First-principles data

* CO loss from Mo(C6H6)(CO)3* to give Mo(C6H6)(CO)2* and CO* on Mo(110) with a pre-existing adlayer of 9.1 CO per nm², surface cell area 1.75 nm²: harmonic transition-state theory on RPBE//rev-vdW-DF2 (remark: the barrier may be too high, as the path starts above the reactants' lowest state; any barrier to entering the layer is left out; may be too fast, as any rise to the separated fragments isn't counted) decadic logarithm of the reactive sticking coefficient at 300 °C in the absence of blocking by the layer -15.6
* the reaction N2H4* → 2 NH2* on Ir(111) precovered with 1.9 (EtCp) per nm², 1.61 nm² cell: harmonic transition-state theory on r2SCAN+rVV10//rev-vdW-DF2 (remark: the same calculation in rev-vdW-DF2 missed its lab check on clean surfaces' barriers; any barrier to entering the layer is left out) decadic logarithm of the reactive sticking coefficient at 300 °C in the absence of blocking by the layer 0.0